Within DD-RSH-CAM, Na on Hf's site in HfO2 in P42/nmc is found to have a transition level above valence band (-1/-3) of 2.28 eV and a transition level below conduction band (-1/-3) of 5.04 eV.